Computed values

| formula | system | theory | length of the breaking Ru-O bond in the transition state [angstrom] | abs(ν_imag) at the TS, rigid slab [1/cm] | net QTAIM charge on the adsorbate in the transition state [e] | ΔE_ZPE‡ for the forward reaction [eV] |
|---|---|---|---|---|---|---|
| reaction Ru(CH3C(O)CHC(CH2)O)(acac)2* → Ru(acac)2* + CH3C(O)CHC(CH2)O* on Ru(10-15) | acac: acetylacetonate | rev-vdW-DF2 | 2.38 | 105 | -1.79 | -0.05 |